DFT results

ordered Mg0.5Zn0.5Te0.25Se0.75 in #160 / r²SCAN+SOC (remark: doubtful: it includes the strain energy of another functional's geometry) / excess enthalpy over a mechanical mixture of R3m MgZnSe2 and R3m MgZnTe2 46.48 meV atom⁻¹
NaMnP in P4/nmm, (100) surface, 9.4 Å film / PBE / net magnetization 0.65 Bohr magnetons per atom
MnP-type ZrTe in Pnma, (001) surface, 10.5 Å film / PBE / electron work function 3.78 eV
NiCu5 in C2/m, (100) surface, 12.2 Å film / SevenNet-l3i5 (machine-learned potential) / specific surface energy 1.24 J m-2
LaO8Ta2Y in #3, neutral Ta vacancy (V_{Ta}) (site 2 of 2), 24-atom cell / PBE / total spin moment m_s of the cell 1 μ_B / largest local magnetic moment (spin contribution) 0.211 μ_B
B2 AlRh in #221, (110)-oriented surface, 12.7 Å film / optB86b-vdW (remark: doubtful: it includes the strain energy of another functional's geometry) / specific surface energy 2.10 J m-2
ordered Sc1.5Al1.5BN4 in #6 / PET-OMat-S (machine-learned potential) / frequency of the highest optical mode at Γ in the computed cell 1025 1/cm
NaCl-type HoN / PBE (remark: not the ground state) / density of states within about 0.4 eV of the Fermi energy 4.205 states/eV per atom / spin polarization near E_F -98.73 % / largest local magnetic moment (spin contribution) 3.876 μ_B; vs experimental value: ordered moment = 8.9 μB (rock salt, for Ho)
tetragonal O3PbTi, Cl at the O position (Cl_{O}) (next to 1 Ti), 5.56% Cl / HSEsol (remark: doubtful: the step to a band edge, which was taken from another method's bands, may not hold here) / theoretical largest gap near E_F 1.929 eV / theoretical energy of the lowest unoccupied state relative to the highest occupied state 0.203 eV
Ti3CN2 in Immm, neutral Ti vacancy (site 2 of 2), 30-atom cell, from the pure elements / SevenNet-0 (machine-learned potential) / energy of formation 4.77 eV
NbS2 in #136, (100)-oriented surface, 12.0 Å film / SevenNet-0 (machine-learned potential) / specific surface energy 0.04 J m-2
pyrite-type PdSe2, (111)-oriented surface, 7.2 Å film / r2SCAN / density of states within about 0.2 eV of the Fermi energy 0.653 states/eV per atom